Formula & Case & Method & Shortest distance from the molecule's H to the surface's Ge [Å] & Maximum Si-H bond elongation upon adsorption [%] \\
\hline
clean Ge(100)-p(2×2) with buckled dimers & Si3H8 adsorbed, 1.28 nm² surface unit cell & r2SCAN+rVV10 & 1.95 & 5 \\